Computed values

When CaLaMg4 in Immm, No. 71 is calculated with GGA-PBEsol, the formation energy per atom is 0.0 eV atom⁻¹.
In experiments on PbWO4 (tetragonal, I41/a), the formation enthalpy is -1.9369 eV/atom (298 K). When PbWO4 in Cmcm, No. 63 is calculated with r²SCAN, the formation energy per atom is -2.0 eV atom⁻¹.
We ran HSE06 on BaPdSn in P63/mmc (on the lattice of BaCuSn) and found that its calculated Eg is 0.0 eV.
When HfTiHg in P4/nmm, No. 129 (with the lattice vectors of HfTiAg) is calculated with vdW-DF-cx, the density of states within about 0.2 eV of the Fermi energy is 1.037 states/eV per atom.
We ran r2SCAN+rVV10 on AlTe in R-3m (-1.5% biaxial strain in the (0001) plane) and found that its calculated direct gap Eg,dir is 2.408 eV.
When Zr2NbN3 in Immm, No. 71 is calculated with PBEsol+DMFT, the long-time d-shell moment in the paramagnet (maximum over sites) is 0.130 Bohr magnetons, the largest instantaneous d-electron local moment is 1.613 Bohr magnetons and the quasiparticle mass enhancement 1/Z is 1.071.
When BeMgGe2As4 in I-42m, No. 121 is calculated with r2SCAN+SOC (remark: doubtful: it includes the strain energy of another functional's geometry), the formation energy per atom is -0.3 eV atom⁻¹.
When IrPt5Ni3 in P31m, No. 157 is calculated with PET-OMat-S (machine-learned potential), the Voigt–Reuss–Hill shear modulus is 89.92 GPa, the Young's modulus (Voigt–Reuss–Hill average) is 238.6 GPa, the elastic stiffness constant C11 is 385.4 GPa, the elastic stiffness constant C12 is 176.7 GPa, the elastic stiffness constant C13 is 151.6 GPa and the elastic stiffness constant C33 is 344.8 GPa.
We ran MEAM (force field) on Co2Fe3 in C2/m (+1.2% biaxial strain in the (001) plane) and found that its wavenumber of the lowest-lying optical phonon at the Brillouin zone centre (negative if imaginary) is 90.54 1/cm.
We ran LDA on VWIrCu in Pmmm, No. 47 and found that its density of states within about 0.2 eV of the Fermi energy is 0.620 states/eV per atom and its mean magnitude of the group velocity on the Fermi surface is 4.418 10⁵ m/s.
When ordered BaTeSe0.5S0.5 in P1, No. 1 (under biaxial strain of +2.4% in the (001) plane) is calculated with GGA-PBEsol, the strain energy is 6.365 meV atom⁻¹ and the mean in-plane stress σ∥ (positive = tensile) is 1.173 GPa.
When TiTaAu in P4/nmm is calculated with SevenNet-0 (machine-learned potential), the formation energy per atom is -0.3 eV atom⁻¹.
When Ag8SF6 in R-3 is calculated with GGA-PBEsol, the Voigt–Reuss–Hill shear modulus is 8.13 GPa, the Young's modulus (Voigt–Reuss–Hill average) is 23.54 GPa, the elastic stiffness constant C11 is 88.17 GPa, the elastic stiffness constant C12 is 74.14 GPa, the elastic stiffness constant C13 is 68.90 GPa and the elastic stiffness constant C33 is 76.99 GPa.
We ran HSE06 on CoPdAgIn in Pmmm, No. 47 and found that its density of states within about 0.2 eV of the Fermi energy is 0.298 states/eV per atom, its degree of spin polarisation around EF is -1.30 % and its largest single-site spin moment (m_max) is 2.049 Bohr magnetons.
When ordered PbGe0.25Sn0.75 in Amm2, No. 38 (under biaxial strain of -1.6% in the (010) plane) is calculated with r²SCAN, the length of lattice vector a is 4.627 Å, the b lattice parameter is 9.437 Å, the lattice constant c is 13.24 Å, the density ρ is 7.223 g/cm^3, the ⟨dNN⟩ is 2.805 Å and the shortest Pb–neighbor distance in the first coordination shell is 2.787 Å.
When TiRuRhAl in P4mm is calculated with GGA-PBEsol (remark: without LO-TO splitting), the highest phonon wavenumber at q = 0 (without LO–TO splitting) is 400 1/cm.